At the binary-encounter-Bethe (BEB) theory on G0W0 levels//ωB97X-D3(BJ) level, gaseous BH2(NHMe) (name: (methylamino)borane) (remark: this method missed its lab check) shows a peak electron-impact TICS of 8.11 Å². According to transition-state theory on RPBE//r2SCAN+rVV10, the reaction O-W(NtBu)2(NMe2)* + O3 → O-W(NtBu)2(NMeCH2-OOOH)* (oxidant's insertion; following O-H* + W(NtBu)2(NMe2)2 → O-W(NtBu)2(NMe2)* + HNMe2; the grafted W is bonded to one O of the surface) on α-cristobalite SiO2(101) with 4.9 single silanols per nm² (1.63 nm² cell) (remark: not checked against measurements; a higher saddle may lie on the way; a lower path may exist; one determinant describes ozone poorly) has a log10 of the reaction rate per free site in s⁻¹ from the gas at 1 Torr and 100 °C of 0.1, a log10 of the reaction rate per free site in s⁻¹ from the gas at 1 Torr and 200 °C of 0.4, a log10 of the reaction rate per free site in s⁻¹ from the gas at 1 Torr and 300 °C of 0.6 and a log10 of the reaction rate per free site in s⁻¹ from the gas at 1 Torr and 400 °C of 0.8. According to RPBE ΔSCF on r2SCAN+rVV10 geometries, a Cl atom (bonded to 3 Cu of the surface) of the adsorbed product of the step TaCl5 → TaCl4* + Cl* on bare Cu(111) (coverage 1.14 per nm²) (remark: not checked against measurements; the product may have lower forms) has a ΔEB(Cl 2p3/2) + Φ(adsorbate-free surface), relative to the average over 5 Cl bonded to Ta in gaseous TaCl5 of -2.90 eV. According to optB88-vdW on rev-vdW-DF2 geometries, an ordered monolayer of the carboxylic acid C12H24O2 (R-COOH → RCOO* + ½ H2, R = undecyl) on bare Al(111) (3.63 molecules per nm², 1 per cell) (remark: this kind of calculation missed its lab check; such changes were mostly too negative; noisy by about 0.05 eV; a thicker slab binds a little more weakly) has a Φ_coated − Φ_uncoated of -1.34 eV.